O vacancy with added 2 H near the interface of SiO2 on the polar faces of 4H-SiC, 3.1 Å into the a-SiO$_{2}$ from interface 1, (0001) Si face of 4H-SiC in contact with SiO$_{2}$
functional: HISS
remark: one site in one model; shallow levels aren't counted; its depth differs with its charge
equilibrium defect charge at E$_{F}$ − E$_{V}$ = 0, referenced to the 4H-SiC valence band: 2 e
stable charge state for E$_{F}$ at the 4H-SiC conduction band minimum: 0.00 e